Calculated properties

Crystal & Symmetry & Case & Theory & Remark & Result & measured \\
\hline
KLuO$_{2}$ & P6$_{3}$/mmc & neutral native K interstitial, 32-atom host supercell, chemical potentials taken from the elemental phases & SevenNet-l3i5 (machine-learned potential) & - & defect formation energy 4.8 eV & - \\
ordered Hf$_{0.5}$Zr$_{0.5}$Ta$_{2}$MoC$_{3}$ & Pm & - & DFT (r2SCAN) & - & density 11.99 g/cm³; mean distance to the nearest neighbour 2.197 Å; lattice constant a 5.414 Å; lattice constant b 3.127 Å; lattice constant c 10.44 Å; β of the conventional cell 99.94 ° & - \\
SrMgAl$_{3}$ & I$\bar{4}$m2 & neutral Mg-site vacancy, 45-atom host supercell, chemical potentials taken from the elemental phases & DFT (PBEsol) & - & defect formation energy 0.9 eV & - \\
Cs2AgAuCl6 & I4/mmm & I substituting for Cl (next to 1 Ag), 1 in 24 & SevenNet-0 (machine-learned potential) & - & substitution energy 0.6 eV & - \\
CdHgTe2 & P3m1 & - & hybrid DFT (HSE06) & - & computed widest gap near the Fermi level 0.654 eV; computed gap between filled and empty levels 0.654 eV & - \\
Zr3Al2 & P42/mnm & (100) surface, 15.2 Å film & hybrid DFT (HSE06) & doubtful: it includes the strain energy of another functional's geometry & surface energy 2.0 J/m2 & - \\
V5Si3 & I4/mcm & (101) surface, 6.3 Å film & DFT (r2SCAN) & - & mean distance to the nearest neighbour 2.447 Å; distance between the film's outermost nuclei 5.099 Å; shortest distance between two atoms 2.420 Å & - \\
LaSc$_{2}$Ga$_{2}$ & I4/mmm & - & DFT (r2SCAN) & - & density of states within about 0.4 eV of the Fermi level 0.881 states/eV per atom & - \\
Hf$_{2}$TiMoSi$_{2}$ & P2$_{1}$/m & - & PET-MAD-S 1.6 (machine-learned potential) & - & bulk modulus 144 GPa & - \\
PtNi$_{3}$Si$_{5}$ & P3m1 & Ga on the Si site (site 5 of 5), 1-in-20 replacement & PET-OMat-S (machine-learned potential) & - & substitution energy 0.2 eV & - \\
Sc2Rh5ZnB2 & P4/mbm & neutral B-on-Zn antisite, 40-atom cell & hybrid DFT (HSE06) & - & density of states within about 0.4 eV of the Fermi level 0.273 states/eV per atom & - \\
Sr2NiBiO6 & I4/mmm & - & PET-OMAD-S (machine-learned potential) & - & volume 13 Å³/atom & - \\
Nb$_{5}$Se$_{4}$ & I4/m & Zn on the Nb site (7-fold site), 1-in-15 replacement & hybrid DFT (HSE06) & - & substitution energy 1.4 eV & - \\
ordered W$_{0.5}$Mo$_{0.5}$SSe & P2/m & - & PET-MAD-S 1.6+D3(BJ) (machine-learned potential) & - & shear modulus (Hill average) 31.74 GPa; Young's modulus (Hill average) 78.97 GPa; Poisson's ratio (Hill average) 0.244 & - \\
ScGe$_{2}$BiTe$_{5}$ & R3m & - & r2SCAN+rVV10 & - & density of states within about 0.4 eV of the Fermi level 0.209 states/eV per atom & - \\
Mg$_{4}$CuO$_{5}$ & I4/mmm & Au on the Cu site, 1-in-5 replacement & hybrid DFT (HSE06) & - & net spin moment of the cell 3 μB; largest spin moment on one atom 0.736 μB & - \\
Au$_{2}$Cu$_{2}$SnBi(1 0 0) slab & I4mm & 4.2 Å thick layer & hybrid DFT (HSE06) & - & work function 4.0 eV & - \\
Ti$_{4}$Ir$_{3}$(0 0 1) slab & P$\bar{1}$ & 11.7 Å thick layer & DFT (PBEsol) & - & work function 4.1 eV & - \\
CdHg$_{2}$SeO$_{6}$ & P$\bar{1}$ & N on the O site (site 1 of 6), 1-in-24 replacement & HSE12s & - & computed widest gap near the Fermi level 2.756 eV; computed gap between filled and empty levels 2.756 eV; net spin moment of the cell 1 μB; largest spin moment on one atom 0.653 μB & - \\
Tl2Cu2GeTe4 & Fmm2 & (110) surface, 12.4 Å film & hybrid DFT (HSE06) & - & computed smallest direct gap 1.341 eV & - \\
hexagonal tantalum diboride(10$\bar{1}$1) slab & - & 4.1 Å thick layer & HISS & - & computed band gap 0.0 eV & bulk TaB2 (P6/mmm): band gap 0 eV (metallic, no gap) \\
CoNiB$_{2}$ & Amm2 & - & SCAN & - & density of states within about 0.4 eV of the Fermi level 0.443 states/eV per atom & - \\
NaCu4S4 & P-3m1 & (11-20) surface, 3.8 Å film & DFT (r2SCAN) & - & density of states within about 0.2 eV of the Fermi level 0.239 states/eV per atom & - \\
K$_{4}$InBr$_{5}$ & I4/m & - & hybrid DFT (HSE06) & - & computed widest gap near the Fermi level 3.741 eV; computed gap between filled and empty levels 3.741 eV & - \\